First-principles data

With HISS, we obtain for a H-on-O substitution (H(O)) (site 3 of 9) in Cu3Mo2O9 [No. 2] (1 in 18) a calculated energy gap between occupied and unoccupied states of 1.484 eV, a M_tot per cell of 5 μ_B and a largest local spin magnetic moment μ_spin of 0.772 μ_B.